With ωB97M-V//ωB97X-D3(BJ), we obtain for the gas-phase ion-pair formation e⁻ + CS2 → CS⁺ + S⁻ + e⁻ (remark: not checked against measurements) a thermochemical threshold at 0 K of 13.92 eV.

Calculations on I-atom loss on electron ionization of gaseous GaClI (products: GaCl⁺ + I + 2 e⁻) with B2GP-PLYP-D3(BJ)//ωB97X-D3(BJ) (remark: not checked against measurements) yield a thermochemical threshold at 0 K of 10.79 eV.

With ωB97M-V//ωB97X-D3(BJ), we obtain for the gas-phase dissociative ionization e⁻ + MgCl(NHtBu) → Mg(NHtBu)⁺ (rearranged) + Cl + 2 e⁻ (remark: not checked against measurements) a thermochemical threshold at 0 K of 11.48 eV.

With CCSD(T)//ωB97X-D3(BJ), we obtain for the process e⁻ + Ti(NH2)2 → Ti(NH2) + NH2⁻ (dissociative attachment, gas phase) (remark: not checked against measurements) a thermochemical threshold at 0 K of 3.48 eV.